DFT results

Formula	System	Functional	Remark	Lowest majority-spin CBM sublevel shift (doped minus undoped) [eV]	Lowest majority-spin CBM sublevel spectral weight [%]	Change in energy on doping of the second-lowest component of the split majority-spin conduction band edge [eV]	Spectral weight of the second-lowest CBM-derived level (majority spin) [%]
2H-MoS2 (P63/mmc) with Tc on 4.17% of the Mo sites (7.7×10²⁰ cm⁻³)	bulk layered crystal, periodic array of neutral dopants, at the undoped r2SCAN+rVV10 lattice, site symmetry mm2, no spin-orbit coupling	TASK on r2SCAN+rVV10 geometries	not checked against measurements; another form is close in energy, and other methods may prefer it	-0.167	10	0.007	73